DFT results

Crystal; Space group; System; Functional; Isotropic average of the lattice thermal conductivity tensor at room temperature [W/mK]; Lattice thermal conductivity perpendicular to the c axis at room temperature [W/mK]; κ_ph ∥ c at room temperature [W/mK]; κ_l,avg (300 K, no isotope scattering) [W/mK]
Al₃P₂Sb; I4̄m2, No. 119; under biaxial strain of +0.8% in the (001) plane; PET-OMat-S+D3(BJ) (machine-learned potential); 25.09; 30.13; 15.01; 25.36
InAl2PAs2; P3m1; -2.25% uniaxial strain along [1-100]; PET-OMat-S (machine-learned potential); 15.62; 18.75; 9.347; 15.63